Simulation summary

DFT (r2SCAN) run on silicon (Si) [#227], perfect 60° dislocation with an interstitial Ar at its core,, Burgers vector 1/2⟨110⟩, line along ⟨110⟩, glide plane (111), core structure: glide set, with a 5/7 ring and its core atoms paired along the line, one defect per 15.4 Å of line finished: dNN(Ar) at the dislocation core, q = 0 = 3.01 Å, Löwdin atomic charge of Ar at the dislocation core (defect charge state 0) = 0.12 e, core-centre distance of the minimum-energy site, charge 0 = 0.3 Å, percentage excess in Voronoi volume, in the pristine core, at its preferred site in charge state 0 = 4.3 %